* rhombohedral BaTiO₃, -1.6% biaxial strain in the (0001) plane: DFT (PBE) theoretical largest gap near EF 2.452 eV, theoretical HOMO-LUMO energy gap ΔEHL 2.452 eV; vs measured: BaTiO3 (P4mm): band gap = 3.3 eV (n-type)
* Si6Ge5Sn [P3m1]: PBEsol0 theoretical largest gap near EF 0.961 eV, theoretical HOMO-LUMO energy gap ΔEHL 0.961 eV
* Te [P3₁21, No. 152]: r2SCAN+D3(BJ) theoretical largest gap near EF 0.474 eV, theoretical HOMO-LUMO energy gap ΔEHL 0.474 eV; vs measured: band gap = 0.33 eV (0 K)
* MgSnO2 [Pm], neutral Mg vacancy (site 2 of 3), 24-atom cell: r2SCAN meta-GGA theoretical largest gap near EF 1.383 eV, theoretical HOMO-LUMO energy gap ΔEHL 1.383 eV
* SnPtS2Se2 [P3m1]: DFT-LDA theoretical largest gap near EF 0.265 eV, theoretical HOMO-LUMO energy gap ΔEHL 0.265 eV
* KNaLi₆Pb₂O₈ [P1, No. 1], Ag-on-Li substitution (site 5 of 6), substitution level 1/12: DFT-LDA theoretical largest gap near EF 1.165 eV, theoretical HOMO-LUMO energy gap ΔEHL 1.014 eV
* ordered W₀.₇₅Mo₀.₂₅Se₂ [P-6m2, No. 187], I-on-Se substitution (site 1 of 4), substitution level 1/24: PBE+D3(BJ) theoretical largest gap near EF 0.306 eV, theoretical HOMO-LUMO energy gap ΔEHL 0.000 eV
* Sn₂GeSiO₈ [C2/m, No. 12], neutral O vacancy defect (next to 1 Ge and 2 Sn), 36-atom simulation cell: DFT-LDA theoretical largest gap near EF 1.872 eV, theoretical HOMO-LUMO energy gap ΔEHL 1.872 eV